Simulation summary

With PBE, we obtain for the (010) surface plane of fergusonite YNbO₄ (5.5 Å film) a conduction band minimum below the vacuum level of 3.09 eV.

Calculations on P substituting for Ge (site 7 of 15) in Ge15Si (Pm) (3.33% P) with GFN1-xTB (tight binding) yield a computed HOMO-LUMO gap of 0.000 eV.